DFT results

amorphous indium titanium oxide (In:Ti = 5:1 in atomic ratio) with interstitial hydrogen (155-atom sample no. 6) was studied in HISS + transition-state theory with r2SCAN prefactors (remark: a learned potential made the glass; the activation energy is too high, to judge by measurements on In-Ga-Zn oxides), where its Arrhenius activation energy of the defect diffusivity (q = +1, 100–400 °C) equals 1.41 eV and its log10 D_0 (cm²/s), q = +1, 100–400 °C equals -0.4.